Compound, Space group, System, Method, Remark, Result, expt.
ordered CdS0.5Se0.5, "P4/mmm, #123", "point defect Se_S (q = 0), 32-atom cell, from the pure elements", PBE+D3, doubtful: it includes the strain energy of another functional's geometry, formation energy 0.2 eV, -
PbSnTe2, "R-3m, #166", -, SevenNet-0 (machine-learned potential), -, formation energy -0.4 eV/atom, -
ordered W0.5Mo0.5N, "P3m1, #156", -, GGA-PBE, -, density of states within about 0.2 eV of the Fermi level 0.639 states/eV per atom, -
TiMo3N2, "Imm2, #44", -, PW91, doubtful: it includes the strain energy of another functional's geometry, formation energy -0.7 eV/atom, -
ThZn4, "I4/mmm, #139", "point defect C_i (q = 0), under -1.5% of biaxial strain in the (001) plane, 25-atom cell, Th-rich", AM05, doubtful: it includes the strain energy of another functional's geometry, formation energy 1.6 eV, -
HfTiO4, Pmc21, "neutral Hf vacancy, 24-atom cell", LDA, -, calculated widest gap near the Fermi level 2.100 eV; calculated gap between filled and empty levels 0.468 eV, "HfTiO4 (orthorhombic, Pbcn): optical gap 3.42 eV (nanostructure, nanocrystalline sputtered film, allowed indirect transition, optical transmission)"
hexagonal zinc indium sulfide, "P63mc, #186", "two-dimensional (2D) nanosheet, 2 layers", PBEsol0, doubtful, work function 7.4 eV, -
CsPbI2Cl, "P4/mmm, #123", -, PET-OMAD-S (machine-learned potential), -, bulk modulus 18 GPa, -
Ga2Al2SbAs3(11-20) surface, "R3m, #160", 10.4 Å film, GGA-PBEsol, doubtful: it includes the strain energy of another functional's geometry, surface energy 0.7 J/m2, -
Mo2SeS3, Cm, -, PBE+D3(BJ), -, volume 18 Å³/atom, -
1T-hafnium disulfide, -, "two-dimensional (2D) nanosheet, 2 layers", HSE06@PBE, -, electron affinity 4.8 eV, -
SeS2 (selenium disulfide), "C2, #5", -, HSE06@PBE, -, calculated widest gap near the Fermi level 2.088 eV; calculated gap between filled and empty levels 2.088 eV, -